With r²SCAN, we obtain for Si substituting for As (site 1 of 2) in In8N3As5 (I-4m2) (1 in 10) a ΔE_sub of 1.57 eV.
With GGA-PBEsol, we obtain for trigonal ordered KPbAs₀.₅Sb₀.₅ (P3m1) a bulk modulus of 21 GPa.
Calculations on Ti4TaRu (C2/m) with r²SCAN yield a cell volume per atom of 16.3 Å³/atom.
Calculations on orthorhombic AsIn₃Sb₂ (Cmc2₁) with r²SCAN yield a cell volume per atom of 27.2 Å³/atom.
Calculations on a (010)-oriented monoclinic ordered Mg₀.₇₅Zn₀.₂₅O surface (Cm) (8.2 Å thick) with HSE yield a surface energy γ of 1.35 J/m^2.
Calculations on a (111)-oriented L12 Fe₃Ni surface (6.0 Å thick) with GGA-PBEsol yield a WF of 5.05 eV.
Calculations on Ga replacing Sn (site 2 of 2) in monoclinic ZrNbSn₂S₈ (zirconium niobium tin sulfide) (Pm) (1 in every 8 substituted) with HSE12s yield a mean density of states in a window of roughly ±0.4 eV centred on EF of 0.158 states/eV per atom.
With HSE, we obtain for SrTcO3 (C2/m) a calculated VBM–CBM gap of 1.58 eV.